DFT results

L12 VRh3, Y dopant on a vanadium site, 1 in every 8 substituted by r²SCAN → substitution energy -0.24 eV
Mg4Pd2Sn5 [P2/m], Sb substituting for Sn (site 2 of 3), 1 in 15 by SCAN+rVV10 (remark: doubtful: it includes the strain energy of another functional's geometry) → substitution energy 0.11 eV
trigonal ordered Mg0.5Zn1.5Y [P-3m1], Ti dopant on an Y site (site 3 of 3), 1 in every 12 substituted by r²SCAN → substitution energy 0.86 eV
triclinic Pt2Au2Cu3 [P-1], In dopant on an Au site, 1 in every 8 substituted by LDA (remark: doubtful: it includes the strain energy of another functional's geometry) → substitution energy -0.64 eV
tetragonal Ti2Ni9Sb [P4/mmm], Pb dopant on a Sb site, 1 in every 4 substituted by rev-vdW-DF2 (remark: doubtful: it includes the strain energy of another functional's geometry) → substitution energy 0.97 eV
monoclinic Zr5Ru [C2/m], Hf dopant on a Zr site (13-fold site), 1 in every 30 substituted by r²SCAN → substitution energy -0.01 eV
V4AlC2 [Cmcm], Se substituting for C, 1 in 12 by HSE → substitution energy 2.78 eV
orthorhombic Ta2Rh5Ni [Pbam], Pt dopant on a Ni site, 1 in every 4 substituted by GGA-PBEsol → substitution energy -0.63 eV
rock-salt CdS [Fm-3m], Fe substituting for Cd, 1 in 27 by vdW-DF-C09 (remark: doubtful: it includes the strain energy of another functional's geometry) → substitution energy 1.08 eV
MgSn3Zn4O8 [Pm], N substituting for O (site 8 of 8), 1 in 16 by r2SCAN+D3(BJ) → substitution energy 4.02 eV
tetragonal ordered Hg0.5Zn0.5Se [P-4m2], As dopant on a Se site, 1 in every 16 substituted by SevenNet-l3i5 (machine-learned potential) → substitution energy 1.02 eV
tetragonal Ti2IrPdCu2Al2 [P-4m2], Li dopant on a Pd site, 1 in every 4 substituted by r²SCAN → substitution energy 1.91 eV
trigonal TaNiGa [P31m], Sn dopant on a Ga site, 1 in every 9 substituted by GGA-PBEsol → substitution energy 1.06 eV
hexagonal MgB2, S dopant on a B site, 1 in every 48 substituted by BEEF-vdW (remark: doubtful: it includes the strain energy of another functional's geometry) → substitution energy 0.07 eV
triclinic ordered Cd0.75Zn0.25S0.75Te0.25 [P1], Ag dopant on a Cd site (site 2 of 6), 1 in every 12 substituted by r2SCAN+rVV10 (remark: doubtful: it includes the strain energy of another functional's geometry) → substitution energy 1.43 eV
cubic ZrPdNiSn [F-43m], Ta dopant on a Zr site, 1 in every 8 substituted by PET-MAD-S 1.6 (machine-learned potential) → substitution energy 1.47 eV
Zr6PdIn [Pm-3], Cd substituting for In, 1 in 4 by GGA-PBEsol → substitution energy 0.71 eV
trigonal KInBr3 [P-3], Tl dopant on an In site (site 2 of 2), 1 in every 8 substituted by LDA (remark: doubtful: it includes the strain energy of another functional's geometry) → substitution energy 0.78 eV
CdZn3Se2Te2 [Amm2], As substituting for Te (next to 2 Cd and 2 Zn), 1 in 8 by r2SCAN+D3(BJ) (remark: doubtful: it includes the strain energy of another functional's geometry) → substitution energy 1.24 eV
beta-WB, Mo dopant on a W site, 1 in every 14 substituted by HSE → substitution energy -0.40 eV
Cd4Se3Te [Pm], P substituting for Se (site 3 of 3), 1 in 12 by GGA-PBEsol → substitution energy 1.90 eV
triclinic In3Ga2AlAs6 [P1], Si dopant on an As site (site 1 of 3), 1 in every 18 substituted by r²SCAN → substitution energy 1.68 eV
tetragonal Ba2MgAl7 [P-4m2], Ag dopant on a Mg site, 1 in every 4 substituted by HSE → substitution energy -0.06 eV
monoclinic ordered Mg0.25Cd0.5Zn0.25O [C2/m], Hg dopant on a Cd site, 1 in every 8 substituted by TM (remark: doubtful: it includes the strain energy of another functional's geometry) → substitution energy 1.81 eV
cubic VNi3Se4 [P-43m], Cr dopant on a Ni site, 1 in every 12 substituted by optB88-vdW (remark: doubtful: it includes the strain energy of another functional's geometry) → substitution energy 0.09 eV
tetragonal Cu2HgSnS4 [I-42m], Ge dopant on a Cu site, 1 in every 8 substituted by PET-OMAD-S (machine-learned potential) → substitution energy 1.50 eV
rock-salt SnTe, Ni dopant on a Sn site, 1 in every 16 substituted by r2SCAN+rVV10 → substitution energy 1.45 eV
hexagonal Ni3Si [P63/mmc], Pt dopant on a Ni site, 1 in every 18 substituted by r²SCAN → substitution energy 0.19 eV
monoclinic H2Cd2SO6 [C2/c], Ga dopant on a Cd site, 1 in every 8 substituted by r²SCAN → substitution energy 1.08 eV
tetragonal Pt2Si, Pb dopant on a Pt site, 1 in every 16 substituted by SevenNet-0 (machine-learned potential) (remark: doubtful: it relaxed to a cell whose proportions differ from the given one's by over 8%) → substitution energy 3.03 eV
Ti2GaN MAX phase, Ni dopant on a Ga site, 1 in every 8 substituted by HSE → substitution energy 1.14 eV
orthorhombic B5N3P2 [Imm2], Zn dopant on a B site (next to 4 N), 1 in every 35 substituted by TM (remark: doubtful: it includes the strain energy of another functional's geometry) → substitution energy 1.18 eV